Calculated properties

Calculations on a substitutional chromium impurity at the silicon site in β-SiC (in the q = +2 charge state) with DFT (PBEsol) (remark: from a small supercell, whose images affect the defect strongly) yield a Cr self-force constant (same in all directions) of 29.5 eV/Å². Calculations on a substitutional chromium impurity at the aluminum site in wurtzite AlN (P63mc) (q = +1, spin state 2S = 2) with DFT (r2SCAN) yield an on-site IFC of Cr (softest axis) of 21.5 eV/Å², an on-site IFC of Cr (intermediate axis) of 26.8 eV/Å² and an on-site IFC of Cr (stiffest axis) of 26.8 eV/Å².